Calculated properties

Q: What does r2SCAN + spin-orbit coupling give for mobile holes (h⁺) in tetragonal Ga2TeSe2 (I4_1md)?
A: The maximum PF/τ at 300 K is 6.1 ×10¹⁰ W/(m K² s), the maximum PF/τ at 600 K is 13 ×10¹⁰ W/(m K² s) and the maximum PF/τ at 900 K is 18 ×10¹⁰ W/(m K² s).

Task: estimate the HSE06 + spin-orbit coupling result for holes in RbBS2 (R-3c).
Answer: maximum PF/τ at 300 K 5.0 ×10¹⁰ W/(m K² s), maximum PF/τ at 600 K 7.5 ×10¹⁰ W/(m K² s) and maximum PF/τ at 900 K 8.5 ×10¹⁰ W/(m K² s)

Q: What does r2SCAN + spin-orbit coupling give for n-type carriers in c-boron nitride?
A: The maximum PF/τ at 300 K is 9.2 ×10¹⁰ W/(m K² s), the maximum PF/τ at 600 K is 25 ×10¹⁰ W/(m K² s) and the maximum PF/τ at 900 K is 46 ×10¹⁰ W/(m K² s).

Q: What does HSE06 + spin-orbit coupling give for n-type carriers in monoclinic RhBi2 (P2_1/c)?
A: The maximum PF/τ at 300 K is 13 ×10¹⁰ W/(m K² s), the maximum PF/τ at 600 K is 39 ×10¹⁰ W/(m K² s) and the maximum PF/τ at 900 K is 55 ×10¹⁰ W/(m K² s).

Task: estimate the r2SCAN + spin-orbit coupling result for n-type carriers in rhombohedral Sr4SnO6 (R-3c).
Answer: maximum PF/τ at 300 K 2.5 ×10¹⁰ W/(m K² s), maximum PF/τ at 600 K 6.9 ×10¹⁰ W/(m K² s) and maximum PF/τ at 900 K 12 ×10¹⁰ W/(m K² s)

Task: estimate the r2SCAN + spin-orbit coupling result for n-type carriers in tetragonal MgCdTe2 (P-4m2).
Answer: maximum PF/τ at 300 K 2.1 ×10¹⁰ W/(m K² s), maximum PF/τ at 600 K 8.3 ×10¹⁰ W/(m K² s) and maximum PF/τ at 900 K 19 ×10¹⁰ W/(m K² s)

Q: What does r2SCAN + spin-orbit coupling give for mobile holes (h⁺) in tetragonal KAg2PS4 (I-42m)?
A: The maximum PF/τ at 300 K is 10 ×10¹⁰ W/(m K² s), the maximum PF/τ at 600 K is 27 ×10¹⁰ W/(m K² s) and the maximum PF/τ at 900 K is 41 ×10¹⁰ W/(m K² s).

Task: estimate the r2SCAN + spin-orbit coupling result for mobile holes (h⁺) in orthorhombic K2GeAs2 (Ibam) (remark: The undoped crystal's own electrons and holes change the coefficient by 10 μV/K or more up to 10¹⁸ per cm³ at 900 K, and the second set's often at heavier doping and lower temperature too. Those values hang on the gap, and on giving electrons and holes the same relaxation time. r2SCAN usually makes a gap too narrow. HSE06 gives these bands a gap of 1.58 eV).
Answer: maximum PF/τ at 300 K 8.7 ×10¹⁰ W/(m K² s), maximum PF/τ at 600 K 19 ×10¹⁰ W/(m K² s) and maximum PF/τ at 900 K 25 ×10¹⁰ W/(m K² s)